First-principles data

With r2SCAN, we obtain for carbon interstitial near the interface of nitrided SiO$_{2}$ on polar 4H-SiC surfaces (5.6 Å into the amorphous SiO2 from interface 2, the C face, (000-1), of 4H-SiC against nitrided SiO2, bonded to 2 O + 1 Si at charge +2, bonded to 1 O + 2 Si at charge -2) (remark: one site in one model; shallow levels aren't counted; includes a wider rearrangement of the stack; its rebonding leaves an atom further out short of a bond; involves a charge that breaks a bond of the interface's own; the defect moves or rebonds away from this site) a stable charge state q at E$_{F}$ = E$_{V}$ (4H-SiC) of 2 e and a stable defect charge in the n-type limit (E$_{F}$ = E$_{CBM}$) of 4H-SiC of -2 e.
Calculations on the elementary step SiHCl$_{3}$* → SiCl$_{3}$* + H* on the Si termination of tetragonal WSi$_{2}$(112) at 8.0 nm⁻² Cl precoverage (in-plane cell area 1.24 nm²) with harmonic transition-state theory on r2SCAN+rVV10//rev-vdW-DF2 (remark: the same calculation in rev-vdW-DF2 missed its lab check on clean surfaces' barriers; the surface itself rearranges; counts from the reactant's rearranged layer; the top may be too high, as its layer is in a higher form than the reactant's; may include a further rebuilding of the surface; may be too fast, as any rise to the separated fragments isn't counted) yield a log10 of the reactive uptake coefficient at 300 °C, excluding site blocking by the layer of -26.0.
With r2SCAN on r2SCAN+rVV10 geometries, we obtain for a surface Hf atom (bonded to 6 O, and to S of the adsorbate; 1.1 Å below the adsorbate-free surface's top heavy atom) beside intact adsorbed BuSH on clean m-HfO$_{2}$($\bar{1}$11) (adsorbed at an areal density of 0.76/nm²) a ground-state Bader charge of Hf of 2.62 e and a Bader charge of Hf with the core hole (hole charge included) of 2.71 e.
Calculations on a Ga atom (bonded to 4 O at 1.82 to 1.89 Å) in amorphous Ga-Zn oxide (Ga:Zn = 1:2) (defect-free, quenched sample 3) with LAK on r2SCAN geometries (remark: such values missed their lab check; a learned potential made the glass) yield a gallium-71 quadrupolar coupling C_Q of -19.4 MHz.
With harmonic transition-state theory on RPBE//rev-vdW-DF2, we obtain for ligand dissociation (Al(N(CH$_{3}$)$_{2}$)3Cl* → Al(N(CH$_{3}$)$_{2}$)2Cl* + N(CH$_{3}$)$_{2}$*) on the Al/Ru termination of RuAl(110) a lg(k$_{fwd}$/s⁻¹) at 200 °C of 9.2, a lg(k$_{fwd}$/s⁻¹) at 300 °C of 9.8, a lg(k$_{fwd}$/s⁻¹) at 400 °C of 10.2 and a log10(k$_{rev}$/s⁻¹) at 300 °C, per site at unit coverages of 2.6.
With LC-ωPBE-D3(BJ)/SMD//B3LYP-D4, we obtain for the aqueous cleavage of the Si-Si bond of SiF-Si at a corner of a ten-atom cage cut from silicon and capped with H, as on a (111) face (a cluster model of silicon) by water (helped by H3PO4) (3 additional explicit H₂O, etchant at 1 mol L⁻¹, associative reaction path) (remark: this method missed its lab check; the change with temperature is unreliable) a log10 of the Eyring rate constant per bond (s⁻¹) at 80 °C and 1 M etchant of -6.5 and a log10 of the Eyring rate constant per bond (s⁻¹) at 160 °C and 1 M etchant of -4.9.
Calculations on copper (100) surface, bare before adsorption, with 15.8 × 10¹⁴ F atoms/cm² adsorbed (surface area of 1.01 nm² per cell) with r2SCAN+rVV10 (remark: a rebuilt layer, which a real surface needn't reach) yield a pre-modification mean Bader charge of surface Cu that becomes bonded to 2 added F of -0.02 e, a mean atoms-in-molecules (AIM) Bader charge after the modification for surface Cu having 2 added F in its coordination shell of 0.43 e, a mean d(Cu–Cu) of intact back bonds, pre-modification, surface Cu receiving 2 added F of 2.500 Å and a ⟨d(Cu–Cu)⟩ of the intact back bonds after modification for surface Cu bonded to 2 of the added F atoms of 2.524 Å.
With PBEsol on rescaled r2SCAN geometries, we obtain for a free-standing [111] nanowire (d = 0.87 nm) of cubic OsSi (Pm$\bar{3}$m) (24 atoms per unit cell, composition Os$_{12}$Si$_{12}$, T = 300 K, transport along the wire axis) (remark: not checked against measurements) a G$_{ball}$ of 7.34 G₀, a ballistic conductance per unit cross-sectional area of 0.950 ×10¹⁵ S/m², a per-area ballistic conductance ratio (G/A)/(G/A)_bulk of 1.96 and a conductivity relative to bulk at the same constant relaxation time of 0.712.
Calculations on the gas-phase ligand exchange Ti(N(CH3)2)2Cl2 + Al(CH3)3 → Ti(N(CH3)2)(CH3)Cl2 + Al(N(CH3)2)(CH3)2 with ωB97X-D3(BJ) yield a ΔS‡(298 K, 1 bar) relative to separated reactants on the singlet surface of -204.1 J/(mol K) and a change in zero-point energy on going from the free reactants to the singlet transition state of 6.6 kJ mol⁻¹.
With DD-RSH-CAM, we obtain for the point defect Fe$_{\mathrm{Y}}$ in C-type Y$_{2}$O$_{3}$ (site 8a, first coordination shell 6 × O, average site–O distance 2.28 Å) a minimum Fe–O interatomic distance in charge state +2 of 1.93 Å, an off-center displacement of Fe (charge state +2) of 0.37 Å, a minimum Fe–O interatomic distance in charge state +1 of 1.98 Å, an off-center displacement of Fe (charge state +1) of 0.17 Å, a minimum Fe–O interatomic distance in charge state 0 of 2.12 Å and an off-center displacement of Fe (charge state 0) of 0.00 Å.
Calculations on the reaction Mo(PhEt)2* → Mo(PhEt)* + PhEt* on Mo(110) precovered with 9.1 NH per nm² (1.75 nm² cell, PhEt: ethylbenzene) with harmonic transition-state theory on RPBE//rev-vdW-DF2 (remark: the layer has a lower arrangement that the search missed; the path may rise further; only an estimate, as no saddle converged; may be too fast, as any rise to the separated fragments isn't counted) yield a log10 of the reactive uptake coefficient at 300 °C, excluding site blocking by the layer of -35.5.
With HSE06 ΔSCF on r2SCAN geometries, we obtain for a Zn atom (neighbours O at 1.89, 1.96 and 2.02 Å; H at 1.68 Å; nearest metal Zn at 2.73 Å; 1.68 Å from the defect) at an O vacancy holding one H (charge +1; as H on metal; the missing O was bonded to 1 In and 3 Zn; nearest metals Zn at 1.7 Å, In at 1.9 Å, Zn at 2.2 Å, Zn at 2.7 Å and In at 3.3 Å) in amorphous oxide of In and Zn in the atomic ratio 1:2 (remark: not checked against measurements; a learned potential made the glass; without the cell's charged background, about 0.2 eV higher per unit of positive charge) a ΔBE(Zn 2p) relative to the Zn mean in the defect-free film of 0.67 eV.
Calculations on a nearest-neighbor Ca$_{\mathrm{Al}}$–V$_{\mathrm{Al}}$ pair in wurtzite AlN (P6$_{3}$mc) (M$_{tot}$ = 1 μ_B at q = +1, M$_{tot}$ = 0 μ_B at q = 0) with HISS (remark: the same atoms are lower as another defect) yield a ΔQ (+1/0) of 1.48 amu^½ Å and a maximum displacement of any atom between the q = +1 and q = 0 geometries of 0.12 Å.
With LAK ΔSCF on r2SCAN geometries, we obtain for an O atom (neighbours Ga at 1.83 Å (which has 4 O), Zn at 1.92 Å (3 O), Zn at 1.92 Å (4 O); 2.86 Å from the defect) at an O vacancy (charge 0; the missing O was bonded to 1 Ga and 2 Zn; nearest metals Ga at 1.5 Å, Zn at 1.6 Å, Zn at 1.7 Å, Zn at 3.5 Å and Zn at 3.6 Å) in amorphous oxide of Ga and Zn in the atomic ratio 1:1 (remark: not checked against measurements; a learned potential made the glass) a ΔBE(O 1s) relative to the O mean in the defect-free film of -0.32 eV.
Calculations on a nearest-neighbor Ag$_{\mathrm{Zn}}$–V$_{\mathrm{O}}$ pair in zincite (ZnO) (charge 0, spin 1/2, about Cs symmetry, nucleus: Zn with 3 O at 1.93 to 1.94 Å, 2.79 Å from the atom with the most spin) with DD-PBE0 on HSE06 geometries (remark: this charge is never the stable one; the isotropic part lacks core polarization) yield an isotropic part of the zinc-67 hyperfine coupling of 47.1 MHz and an axial component (A∥ − A$_{iso}$)/2 of the ⁶⁷Zn hyperfine tensor of 6.00 MHz.
Calculations on AlAs (F-43m) with Ge on 1.56% of the As sites (3.4×10²⁰ cm⁻³) (periodic array of neutral dopants, at the undoped r2SCAN lattice, no spin-orbit coupling) with TASK on r2SCAN geometries (remark: not checked against measurements) yield a calculated intrinsic band gap of the host material of 2.451 eV.